Computed values

Within r²SCAN ΔSCF on r²SCAN+rVV10 geometries, a surface Ru atom (bonded to O and 9 Ru, and to Br of the adsorbate; 1.1 Å below the adsorbate-free surface's top heavy atom; one of 2 alike) beside intact adsorbed TiBr4 on Ru(0001)-(2×2) with 0.25 ML of O in hcp sites (coverage 0.99 per nm²) (remark: its lab check passed, but had no case like this; partly dissociated, with a bond stretched by over 18%; at best metastable, as a reacted form is lower; a bond of the surface opens) is found to have a Ru 3d5/2 core-level binding energy relative to E$_{F}$ (calibrated against one experimental peak) of 280.10 eV, a Ru 3d5/2 binding energy shift relative to the substrate peak of 0.10 eV, an initial-state contribution to the Ru 3d5/2 core-level shift relative to the substrate peak of 0.15 eV and a final-state component of the Ru 3d5/2 CLS (referenced to the substrate line) of -0.05 eV.